Simulation summary

crystal  symmetry  system  theory  result
SiO2  Fddd, No. 70  uniaxial [001] strain of +2.4%  Tersoff (force field)  elastic strain energy 1.984 meV per atom; uniaxial stress (tension positive) 1.820 GPa
InGaPSb  P3m1, No. 156  under +3% shear between [1-100] and [11-20]  PBE+SOC  D(E) averaged from about 0.2 eV below to about 0.2 eV above E_F 0.140 states/eV per atom